Calculated properties

| Crystal | Case | Theory | Remark | Result |
|---|---|---|---|---|
| SiH2Cl adsorbed on Si-terminated tetragonal MoSi2(112) precovered with 5.6 I per nm² | 1.24 nm² cell | RPBE//rev-vdW-DF2 | the same calculation in rev-vdW-DF2 missed its lab check on clean surfaces; the surface itself rearranges; the layer rearranges into a higher form than its reference, and a lower one may exist; an adsorbed state may be short-lived; the search may have missed a lower arrangement of the layer | ΔEf (vs. SiH4(g), HCl(g), H2(g)) 0.66 eV; weakening of adsorption relative to the clean surface (positive if weaker) 1.82 eV |
| AlI4 adsorbed on Al/Cu-terminated θ-CuAl2(101) | - | optB88-vdW//rev-vdW-DF2 | the same calculation in rev-vdW-DF2 missed its lab check | formation energy relative to Al(s), HI(g) and H2(g) -5.85 eV |
| atomic N adsorbed on Si-terminated NbSi2(10-12) precovered with 15.6 Si per nm² | 1.53 nm² cell | RPBE//rev-vdW-DF2 | the same calculation in rev-vdW-DF2 missed its lab check on clean surfaces; the surface itself rearranges; the layer rearranges into a lower form than its reference; the layer has a lower arrangement that the search missed; the layer is metastable | formation energy relative to NH3(g) and H2(g) 0.23 eV; weakening of adsorption relative to the clean surface (positive if weaker) 0.17 eV |
| H interstitial near the amorphous HfO2/amorphous Al2O3 interface | 1.0 Å into the amorphous Al2O3 from interface 1, bonded to 1 O in charge +1 and to 1 Al + 1 Hf in charge -1, EF at the VBM of amorphous HfO2, vs. H2 molecules | HSE06 hybrid DFT | one site in one model; the H stays a proton, with its electrons on the stack's own atoms; not checked against measurements | formation energy (q = 0) 1.91 eV |
| SiH3SiH2 on the Co/Si-terminated (100) facet of CoSi after preadsorption of 1.9 Cp rings per nm² | 1.56 nm² surface supercell | RPBE//rev-vdW-DF2 | the same calculation in rev-vdW-DF2 missed its lab check on clean surfaces | formation energy relative to SiH4(g) and H2(g) -1.36 eV |
| acetylacetonate complex Al(acac)(CH3) adsorbed on the Al-terminated (100) surface of NiAl | acac: acetylacetonate | RPBE//rev-vdW-DF2 | the same calculation in rev-vdW-DF2 missed its lab check | energy of formation from Al(s), CH4(g), H2O(g) and H2(g) 3.86 eV |
| F on O's site in amorphous In-Ga oxide (In:Ga = 2:1) | mean over 5 sites with 1 In + 1 Ga around the defect's anion, Fermi level at the conduction band minimum, against ½F2 and ½O2 | HSE06 hybrid DFT | a learned potential made the glass; not checked against measurements | defect formation energy, q = +1 -1.34 eV |
| cyclo[C(CH3)CH2CH2CH2CH2](ads) on HfN(100), Hf/N-terminated | - | r²SCAN+rVV10//rev-vdW-DF2 | the same calculation in rev-vdW-DF2 missed its lab check | formation energy relative to CH4(g) and H2(g) 3.91 eV |
| C_Si near the interface of SiO2 with the polar (0001) and (000-1) faces of 4H-SiC | 1.3 Å into the amorphous SiO2 from interface 1, the Si face, (0001), of 4H-SiC against SiO2, at a site bonded to 4 O, Fermi level at the VBM of 4H-SiC, against graphite and Si | HSE06 hybrid DFT | one site in one model; not checked against measurements | formation energy (q = 0) 6.04 eV |
| CH3N(CH3)CH2CH* on Co/Si-terminated CoSi2(110) | - | r²SCAN+rVV10//rev-vdW-DF2 | the same calculation in rev-vdW-DF2 missed its lab check | ΔEf (vs. CH4(g), NH3(g), H2(g)) 2.92 eV |
| SiH3SiHSiH3 adsorbate on the Si-terminated (011) surface of PtSi (axis setting b < a < c) precovered with 15.8 Si atoms per nm² | 1.58 nm² surface supercell | optB88-vdW//rev-vdW-DF2 | the same calculation in rev-vdW-DF2 missed its lab check on clean surfaces; the surface itself rearranges; the layer rearranges into a lower form than its reference; the search may have missed a lower arrangement of the layer | formation energy relative to SiH4(g) and H2(g) -1.29 eV; weakening of adsorption relative to the clean surface (positive if weaker) -0.11 eV |
| near-interface Si vacancy, HfO2/SiO2 on (001) Si0.75Ge0.25 strained to the Si lattice | 1.6 Å into the Si0.75Ge0.25 from interface 4, the lower (001) face of Si0.75Ge0.25 against SiO2, at a site bonded to 4 Si, Fermi level at the VBM of Si0.75Ge0.25, against Si | HSE06 hybrid DFT | one site in one model; includes a wider rearrangement of the stack; not converged with the cell's size; not checked against measurements | formation energy (q = 0) 2.49 eV |
| SiH2CH3 on Ni/Si-terminated NiSi(111) with 1.9 dmap nm⁻² preadsorbed | 1.54 nm² cell, dmap: 1-dimethylamino-2-propoxide | optB88-vdW//rev-vdW-DF2 | the same calculation in rev-vdW-DF2 missed its lab check on clean surfaces; the layer has a lower arrangement that the search missed | ΔEf (vs. CH4(g), SiH4(g), H2(g)) -0.78 eV |
| SiH2Cl adsorbed on Ru/Si-terminated CsCl-type RuSi(110) precovered with 6.2 CO per nm² | 0.97 nm² surface supercell | rev-vdW-DF2 | this method missed its lab check on clean surfaces | ΔEf (vs. SiH4(g), HCl(g), H2(g)) -1.92 eV; weakening of adsorption relative to the clean surface (positive if weaker) 0.31 eV |
| In on Si's site near the interface of amorphous SiO2 on amorphous InGaZnO4 | 0.2 Å into the amorphous SiO2 from interface 1, at a site bonded to 4 O, Fermi level at the VBM of amorphous InGaZnO4, against tetragonal In and Si | r2SCAN meta-GGA | one site in one model; not checked against measurements | formation energy (q = 0) 6.02 eV; formation energy (q = -1) 6.37 eV |
| interstitial O near the interface of amorphous Al2O3 on amorphous In3GaZn2O8 | 1.5 Å into the amorphous Al2O3 from interface 2, bonded to 2 O at charge +2, bonded to 2 Al + 1 Ga at charge -2, Fermi level at the VBM of amorphous In3GaZn2O8, against O2 molecules | r2SCAN meta-GGA | one site in one model; the defect moves or rebonds away from this site; its depth differs with its charge; not checked against measurements | formation energy (q = -2) 1.78 eV |
| an O vacancy near the interface of amorphous HfO2 on monolayer WS2 | 4.3 Å into the amorphous HfO2 from interface 2, at a site bonded to 4 Hf, Fermi level at the VBM of monolayer WS2, against O2 molecules | HSE06+D3(BJ) | one site in one model; not checked against measurements | formation energy (q = +1) 3.21 eV; formation energy (q = 0) 5.78 eV |
| CCCH2CH2CH(O)CO adsorbed on Ir(100) | - | RPBE//rev-vdW-DF2 | the same calculation in rev-vdW-DF2 missed its lab check | ΔEf (vs. CH4(g), H2O(g), H2(g)) 8.26 eV |
| H* on Rh(211) with 3.7 pre-adsorbed Si* per nm² | 1.07 nm² surface supercell | optB88-vdW//rev-vdW-DF2 | the same calculation in rev-vdW-DF2 missed its lab check on clean surfaces | formation energy relative to H2(g) -0.53 eV; weakening of adsorption relative to the clean surface (positive if weaker) -0.01 eV |
| interstitial H near the interface of amorphous La2O3 on amorphous HfO2 | 5.2 Å into the amorphous HfO2 from interface 1, bonded to 1 O at charge +1, bonded to 3 Hf at charge -1, Fermi level at the VBM of amorphous La2O3, against H2 molecules | HSE06 hybrid DFT | one site in one model; not checked against measurements | formation energy (q = +1) -2.21 eV; formation energy (q = -1) 3.76 eV |
| an O vacancy near the interface of monoclinic ZrO2(001) on amorphous SiO2 | 1.9 Å into the amorphous SiO2 from interface 2, at a site bonded to 2 Si, Fermi level at the VBM of monoclinic ZrO2, against O2 molecules | HSE06 hybrid DFT | one site in one model; not converged with the cell's size; not checked against measurements | formation energy (q = +2) -0.31 eV |
| SiH2I adsorbed on Si-terminated TaSi2(10-12) precovered with 9.2 Cl per nm² | 1.53 nm² cell | r²SCAN+rVV10//rev-vdW-DF2 | the same calculation in rev-vdW-DF2 missed its lab check on clean surfaces; the surface itself rearranges; the layer rearranges into a higher form than its reference, and a lower one may exist; the layer has a lower arrangement that the search missed; may include a further rebuilding of the surface; the layer is metastable | ΔEf (vs. SiH4(g), HI(g), H2(g)) -0.21 eV; weakening of adsorption relative to the clean surface (positive if weaker) 1.66 eV |
| Al(C2H5)2Cp adsorbed on Al-terminated D023-ZrAl3(110) | - | RPBE//rev-vdW-DF2 | the same calculation in rev-vdW-DF2 missed its lab check; some starts fell apart, so it may be short-lived | formation energy (against Al(C2H5)2Cp(g)) 0.16 eV; formation energy relative to Al(s), CH4(g) and H2(g) 9.91 eV |
| an interstitial N2 molecule in amorphous Ga-Zn oxide (Ga:Zn = 5:1) | mean over sites beside voids, Fermi level at the conduction band minimum, against N2 gas | HSE06 hybrid DFT | a learned potential made the glass; not checked against measurements; without dispersion | defect formation energy, q = 0 1.38 eV |
| interstitial H near the interface of Hf0.5Zr0.5O2/SiO2 on Si(001) | 0.6 Å into the amorphous SiO2 from interface 2, the first interface of SiO2 with Hf0.5Zr0.5O2, bonded to 1 O at charge +1, bonded to 1 Hf at charge -1, Fermi level at the VBM of Si, against H2 molecules | HSE06 hybrid DFT | one site in one model; the H stays a proton, with its electrons on the stack's own atoms; not checked against measurements | formation energy (q = 0) 1.05 eV |
| interstitial H near the interface of amorphous SiO2 on monolayer MoS2 | 5.1 Å into the amorphous SiO2 from interface 2, bonded to 1 O at charge +1, bonded to 1 Si at charge -1, Fermi level at the VBM of monolayer MoS2, against H2 molecules | HSE06+D3(BJ) | one site in one model; its depth differs with its charge; not checked against measurements | formation energy (q = +1) -0.21 eV; formation energy (q = -1) 3.58 eV |
| O vacancy near the HfO2/Ga-terminated GaAs(001) interface | 5.7 Å into the amorphous HfO2 from interface 2, the lower cation-terminated (001) face of GaAs against HfO2, at a site bonded to 3 Hf, Fermi level at the VBM of GaAs, against O2 molecules | r2SCAN meta-GGA | one site in one model; not converged with the cell's size; not checked against measurements | formation energy (q = +1) 4.21 eV |
| F interstitial in amorphous Ga2O3 | site where it relaxes to a fluoride ion in charge state -1, F coordinated to two Ga atoms at 1.86 and 1.99 Å, EF at the CBM, relative to ½F2 | HISS | a learned potential made the glass; not checked against measurements; one site in one model | defect formation energy, q = -1 -4.66 eV |
| near-interface Ge vacancy, SiO2 on relaxed (001) Si0.25Ge0.75 | 9.0 Å into Si0.25Ge0.75 from interface 2, 3 Ge/1 Si-bonded site, EF at VBM(Si0.25Ge0.75), Ge reservoir | HSE06 hybrid DFT | one site in one model; not converged with the cell's size; not checked against measurements | formation energy (q = +1) 3.75 eV; formation energy (q = -2) 4.11 eV; formation energy (q = -3) 4.98 eV |
| near-interface V_Ga, fully strained (pseudomorphic) Al0.5Ga0.5N on GaN(0001) | 3.5 Å into the Al0.5Ga0.5N from interface 2, the N face, (000-1), of GaN against Al0.5Ga0.5N, at a site bonded to 4 N, Fermi level at the VBM of GaN, against α-Ga | HSE06 hybrid DFT | one site in one model; the defect moves or rebonds away from this site; a hybrid's energy for a metal is a doubtful reference; not checked against measurements | formation energy (q = +4) 6.37 eV; formation energy (q = +3) 6.24 eV; formation energy (q = +2) 7.10 eV |
| Zn on Hf's site near the interface of amorphous HfO2 on amorphous InGaZn4O7 | 1.7 Å into the amorphous HfO2 from interface 1, at a site bonded to 7 O, Fermi level at the VBM of amorphous InGaZn4O7, against hcp Zn and hcp Hf | HISS | one site in one model; a hybrid's energy for a metal is a doubtful reference; not checked against measurements | formation energy (q = -2) 13.28 eV |
| OOH adsorbed on PF3-precovered Mo(110) with 3.6 PF3 per nm² | 1.12 nm² surface supercell | RPBE//rev-vdW-DF2 | the same calculation in rev-vdW-DF2 missed its lab check on clean surfaces; only a state on top of the layer, and a chemisorbed one may have been missed | formation energy relative to H2O(g) and H2(g) 4.90 eV |